Computed values

* a-InGaZnO₄ at a low density of 5.24 g/cm³, In atom (with a share of the trapped electrons; neighbours O at 2.07, 2.13 and 2.21 Å; nearest metal In at 2.84 Å; 1.78 Å from the defect) at an O vacancy holding one H (charge -1; as H on metal; the missing O was bonded to 2 In and 1 Zn; nearest metals In at 1.6 Å, In at 1.8 Å, Zn at 2.2 Å, Zn at 2.6 Å and In at 3.4 Å): HSE06 on r2SCAN geometries (remark: such values missed their lab check, which had only other elements; a learned potential made the glass; metals trap two of the electrons, and in HSE06 such forms are almost never as stable as charge +1) ¹¹⁵In C_Q 214 MHz, quadrupolar asymmetry parameter ηQ 0.78
* amorphous multicomponent oxide with In, Ga and Zn cations in a mole ratio of 2:2:1, In atom (bonded to 5 O and 1 H; to 5 O without the defect; 2.22 Å from the defect) at interstitial H (charge -1; as H on metal; nearest metals In at 1.9 Å, In at 2.0 Å, In at 2.2 Å, Zn at 2.9 Å and Ga at 3.2 Å): r2SCAN (remark: such values missed their lab check, which had only other elements; a learned potential made the glass; usually not the lowest form at this charge; the sign means little, as η is near 1) ¹¹⁵In C_Q -157 MHz, quadrupolar asymmetry parameter ηQ 0.93
* amorphous multicomponent oxide with In, Ga and Zn cations in a mole ratio of 10:1:1, In atom (bonded to 5 O at 2.10 to 2.26 Å), pristine structure from quench run 3: r2SCAN with semicore states (remark: such values missed their lab check, which had only other elements; a learned potential made the glass) ¹¹⁵In C_Q -103 MHz
* amorphous multicomponent oxide with In, Ga and Zn cations in a mole ratio of 4:2:3, In atom (bonded to 6 O at 2.08 to 2.37 Å), pristine structure from quench run 3: HSE06 on r2SCAN geometries (remark: such values missed their lab check, which had only other elements; a learned potential made the glass) ¹¹⁵In C_Q -189 MHz
* amorphous multicomponent oxide with In, Ga and Zn cations in a mole ratio of 5:1:6, In atom (bonded to 5 O at 2.06 to 2.38 Å), pristine structure from quench run 2: HSE06 on r2SCAN geometries (remark: such values missed their lab check, which had only other elements; a learned potential made the glass) ¹¹⁵In C_Q -327 MHz
* amorphous multicomponent oxide with In, Ga and Zn cations in a mole ratio of 2:1:1, In atom (bonded to 5 O; to 6 O without the defect; 2.41 Å from the defect) at an O vacancy (charge +2; the missing O was bonded to 2 In and 1 Zn; nearest metals In at 2.2 Å, Zn at 2.4 Å, In at 2.4 Å, In at 3.1 Å and Zn at 3.2 Å): r2SCAN (remark: such values missed their lab check, which had only other elements; a learned potential made the glass) ¹¹⁵In C_Q -159 MHz, quadrupolar asymmetry parameter ηQ 0.46
* amorphous In-Ga-Zn oxide (In:Ga:Zn = 1:1:4), In atom (bonded to 5 O; 3.93 Å from the defect) at an O vacancy holding one H (charge -1; as H on metal; the missing O was bonded to 1 In and 3 Zn; nearest metals Ga at 1.5 Å, In at 1.8 Å, Zn at 2.5 Å, Zn at 2.6 Å and Zn at 3.3 Å): LAK on r2SCAN geometries (remark: such values missed their lab check, which had only other elements; a learned potential made the glass; metals trap two of the electrons, and in HSE06 such forms are almost never as stable as charge +1) ¹¹⁵In C_Q -176 MHz
* amorphous multicomponent oxide with In, Ga and Zn cations in a mole ratio of 5:1:3, In atom (bonded to 5 O; 2.87 Å from the defect) at interstitial H (charge +1; as a hydroxyl; nearest metals Zn at 2.2 Å, Ga at 2.4 Å, In at 2.5 Å, In at 2.8 Å and In at 2.9 Å): HSE06 on r2SCAN geometries (remark: such values missed their lab check, which had only other elements; a learned potential made the glass) ¹¹⁵In C_Q 289 MHz
* amorphous indium-zinc oxide (2:1 In:Zn), In atom (bonded to 5 O at 2.09 to 2.21 Å), pristine structure from quench run 2: HSE06 on r2SCAN geometries (remark: such values missed their lab check, which had only other elements; a learned potential made the glass) ¹¹⁵In C_Q 332 MHz
* In₂O₃ with an amorphous structure, In atom (neighbours O at 2.11, 2.15, 2.17, 2.21 and 2.25 Å; H at 1.93 Å; nearest metal In at 3.23 Å; 1.93 Å from the defect) at an O vacancy holding two H (charge +2; as one H on metal and a hydroxyl; the missing O was bonded to 4 In; nearest metals In at 1.9 Å, In at 2.2 Å, In at 2.3 Å, In at 2.5 Å and In at 3.7 Å): r2SCAN (remark: such values missed their lab check, which had only other elements; a learned potential made the glass) ¹¹⁵In C_Q 85 MHz, quadrupolar asymmetry parameter ηQ 0.77
* amorphous multicomponent oxide with In, Ga and Zn cations in a mole ratio of 3:1:1, In atom (bonded to 5 O at 2.06 to 2.20 Å), pristine structure from quench run 3: LAK on r2SCAN geometries (remark: such values missed their lab check, which had only other elements; a learned potential made the glass) ¹¹⁵In C_Q -197 MHz
* amorphous indium-gallium oxide (1:2 In:Ga), In atom (bonded to 5 O; 3.14 Å from the defect) at an O vacancy holding two H (charge +2; as one H on metal and a hydroxyl; the missing O was bonded to 1 In and 2 Ga; nearest metals Ga at 1.8 Å, In at 2.1 Å, Ga at 2.2 Å, In at 3.3 Å and Ga at 3.6 Å): LAK on r2SCAN geometries (remark: such values missed their lab check, which had only other elements; a learned potential made the glass; the structure isn't a minimum in HSE06) ¹¹⁵In C_Q -211 MHz
* amorphous multicomponent oxide with In, Ga and Zn cations in a mole ratio of 4:1:1, In atom (bonded to 6 O at 2.06 to 2.41 Å), pristine structure from quench run 1: r2SCAN with semicore states (remark: such values missed their lab check, which had only other elements; a learned potential made the glass) ¹¹⁵In C_Q 337 MHz
* amorphous indium-gallium oxide (1:1 In:Ga), In atom (bonded to 5 O; 2.97 Å from the defect) at interstitial H (charge -1; as a hydroxyl; nearest metals In at 2.7 Å, In at 2.7 Å, Ga at 2.9 Å, In at 3.0 Å and In at 3.0 Å): HSE06 on r2SCAN geometries (remark: such values missed their lab check, which had only other elements; a learned potential made the glass; metals trap two of the electrons, and in HSE06 such forms are almost never as stable as charge +1) ¹¹⁵In C_Q 302 MHz
* amorphous indium-zinc oxide (1:1 In:Zn), In atom (bonded to 5 O at 2.07 to 2.30 Å), pristine structure from quench run 4: HSE06 on r2SCAN geometries (remark: such values missed their lab check, which had only other elements; a learned potential made the glass; the sign means little, as η is near 1) ¹¹⁵In C_Q -211 MHz
* amorphous multicomponent oxide with In, Ga and Zn cations in a mole ratio of 1:1:2, In atom (bonded to 6 O; 3.34 Å from the defect) at interstitial H (charge -1; as H on metal; nearest metals Ga at 1.6 Å, Zn at 1.9 Å, Zn at 2.3 Å, In at 3.0 Å and Zn at 3.2 Å): LAK on r2SCAN geometries (remark: such values missed their lab check, which had only other elements; a learned potential made the glass; usually not the lowest form at this charge; includes a lasting rearrangement of the glass) ¹¹⁵In C_Q -249 MHz
* amorphous multicomponent oxide with In, Ga and Zn cations in a mole ratio of 2:1:2, In atom (bonded to 5 O at 2.09 to 2.16 Å), pristine structure from quench run 1: r2SCAN (remark: such values missed their lab check, which had only other elements; a learned potential made the glass; the sign means little, as η is near 1) ¹¹⁵In C_Q -159 MHz, quadrupolar asymmetry parameter ηQ 0.99
* amorphous In-Ga-Zn oxide (In:Ga:Zn = 3:1:2), In atom (bonded to 5 O; 3.55 Å from the defect) at interstitial H (charge -1; as H on metal; nearest metals Zn at 1.7 Å, In at 2.0 Å, Ga at 2.9 Å, Zn at 2.9 Å and Zn at 3.2 Å): HSE06 on r2SCAN geometries (remark: such values missed their lab check, which had only other elements; a learned potential made the glass; usually not the lowest form at this charge) ¹¹⁵In C_Q -244 MHz
* amorphous multicomponent oxide with In, Ga and Zn cations in a mole ratio of 1:3:2, In atom (bonded to 5 O and 1 H; to 5 O without the defect; 1.82 Å from the defect) at an O vacancy holding one H (charge -1; as H on metal; the missing O was bonded to 1 In and 2 Ga; nearest metals Ga at 1.5 Å, Ga at 1.7 Å, In at 2.7 Å, Zn at 3.1 Å and In at 3.5 Å): LAK on r2SCAN geometries (remark: such values missed their lab check, which had only other elements; a learned potential made the glass; metals trap two of the electrons, and in HSE06 such forms are almost never as stable as charge +1) ¹¹⁵In C_Q -184 MHz
* amorphous indium-zinc oxide (1:2 In:Zn), In atom (neighbours O at 2.07, 2.11, 2.12, 2.16 and 2.16 Å; nearest metal Zn at 2.99 Å; 2.58 Å from the defect) at interstitial H (charge +1; as a hydroxyl; nearest metals Zn at 2.5 Å, Zn at 2.6 Å, In at 2.6 Å, In at 2.6 Å and Zn at 2.8 Å): HSE06 on r2SCAN geometries (remark: such values missed their lab check, which had only other elements; a learned potential made the glass) ¹¹⁵In C_Q 302 MHz, quadrupolar asymmetry parameter ηQ 0.21
* amorphous In-Ga-Zn oxide (In:Ga:Zn = 3:2:1), In atom (bonded to 6 O; 3.52 Å from the defect) at interstitial H (charge -1; as a hydroxyl; nearest metals Ga at 2.4 Å, Zn at 2.6 Å, In at 2.7 Å, Ga at 2.8 Å and In at 2.9 Å): HSE06 on r2SCAN geometries (remark: such values missed their lab check, which had only other elements; a learned potential made the glass; it may ionize in a larger cell; metals trap two of the electrons, and in HSE06 such forms are almost never as stable as charge +1; the sign means little, as η is near 1) ¹¹⁵In C_Q -288 MHz
* amorphous indium-gallium oxide (3:1 In:Ga), In atom (bonded to 6 O; 3.76 Å from the defect) at interstitial H (charge -1; as H on metal; nearest metals In at 1.8 Å, In at 2.0 Å, Ga at 2.8 Å, In at 3.0 Å and Ga at 3.1 Å): LAK on r2SCAN geometries (remark: such values missed their lab check, which had only other elements; a learned potential made the glass; usually not the lowest form at this charge) ¹¹⁵In C_Q 119 MHz
* amorphous indium-gallium oxide (1:5 In:Ga), In atom (bonded to 6 O at 2.08 to 2.35 Å), pristine structure from quench run 1: LAK on r2SCAN geometries (remark: such values missed their lab check, which had only other elements; a learned potential made the glass) ¹¹⁵In C_Q 160 MHz
* amorphous indium-gallium oxide (2:1 In:Ga), In atom (bonded to 6 O; 3.73 Å from the defect) at interstitial H (charge -1; as a hydroxyl; nearest metals In at 2.4 Å, In at 2.6 Å, In at 2.7 Å, In at 2.8 Å and Ga at 3.1 Å): LAK on r2SCAN geometries (remark: such values missed their lab check, which had only other elements; a learned potential made the glass; metals trap two of the electrons, and in HSE06 such forms are almost never as stable as charge +1) ¹¹⁵In C_Q -104 MHz